Within HSE, In8AuAg3 [Ibam] (remark: doubtful: it includes the strain energy of another functional's geometry) is found to have an energy relative to the P422 order of -1.157 meV/atom.